Computed values

## B4Ir3Tm in P63/m
GGA-PBE results
shear modulus of elasticity: 117.4 GPa
tensile modulus: 305 GPa

## chromium monosulfide (CrS) in R-3
HSE results
calculated Eg: 1.62 eV